DFT results

crystal, space group, system, measured, theory, remark, result
Ta₂Si, "I4/mcm, #140", "Mn_Si center, 1 in 8", -, DFT-PBEsol, -, DOS within ~0.4 eV of EF 0.620 states/eV per atom
Rb₄Au₂O, "P-1, #2", -, -, hybrid DFT (HSE06), -, theoretical largest energy gap near the Fermi level 1.519 eV; theoretical gap between the highest occupied and lowest unoccupied levels 1.519 eV
FeSi2, P4/mmm, "V substituting for Si, 1 in 16", -, hybrid DFT (HSE06), "doubtful: the run may have ended in a false, metastable or unconverged electronic or spin state", DOS within ~0.4 eV of EF 0.224 states/eV per atom
SrCuBiS₃(010) surface, "P2₁/m, #11", 3.9 Å film, -, hybrid DFT (HSE06), -, VBM depth below vacuum 5.06 eV
Zn₂Hg₂SeTe₃, "Cm, #8", -, -, DFT (r2SCAN), -, cell volume per atom 30.6 Å3/atom
Ti₂Se(100) surface, "C2/m, #12", 6.9 Å film, -, DFT (r2SCAN), -, vacuum work function 4.05 eV
Ga₃Se₂S, "P3m1, #156", "P_Se center (site 4 of 4), 1 in 12", -, PET-OMat-S (machine-learned potential), doubtful: it includes the strain energy of another functional's geometry, ΔE_sub 1.47 eV
TiNbGe(100) surface, "I4/mmm, #139", 11.2 Å film, -, DFT (LDA), -, vacuum work function 4.26 eV
Pb₂SSe, "P4/nmm, #129", "V_Se⁰ center, 32-atom cell, from the pure elements", -, rMS-RPBEl, doubtful: it includes the strain energy of another functional's geometry, defect formation enthalpy ΔHf 1.90 eV
Cu4Al3, R3m, "(11-20) surface, 4.1 Å film", -, DFT-PBEsol, -, vacuum work function 4.42 eV
pseudobrookite MgTi₂O₅, -, "P_O center (next to 1 Mg and 3 Ti), 1 in 30", undoped MgTi2O5 (Cmcm): band gap 3.6 eV (298 K), hybrid DFT (HSE06), -, theoretical largest energy gap near the Fermi level 2.118 eV; theoretical gap between the highest occupied and lowest unoccupied levels 2.118 eV; M_tot per cell 1 μ_B; largest single-site spin moment (m_max) 0.464 μ_B
In₃Sn, "Pm-3m, #221", "Cᵢ⁰ center, 32-atom cell", -, DFT-PBEsol, doubtful, DOS within ~0.4 eV of EF 0.481 states/eV per atom
Ti₄C₂AsSe, "P-6m2, #187", "V_Ti⁰ center (site 1 of 2), 32-atom cell, from the pure elements", -, PET-OMAD-S (machine-learned potential), -, defect formation enthalpy ΔHf 4.38 eV
ScSnTe, "P4/nmm, #129", -, -, hybrid DFT (HSE06), doubtful: it includes the strain energy of another functional's geometry, formation energy per atom -0.88 eV atom⁻¹
TiCo₂NiSi₅, "P3m1, #156", "Mn_Ti center, 1 in 4", -, MACE-MPA-0 (machine-learned potential), -, ΔE_sub 1.05 eV
GaAl₆P₆Sb, "Cm, #8", "Hg_Al center (site 4 of 6), 1 in 18", -, SevenNet-0 (machine-learned potential), -, ΔE_sub 0.88 eV